Computed values

Ba3SrSn2Te6 (space group Cm, monoclinic) | r2SCAN | average electron effective mass 0.30 m₀
Ti4Co3Cu (space group Pmmm, orthorhombic), [100], [010] shear strain component = +1.5% | r2SCAN (remark: doubtful) | mean NN distance 2.585 Å | d_min(Cu–first shell) 2.591 Å | longest Cu bond length in the first coordination shell 2.631 Å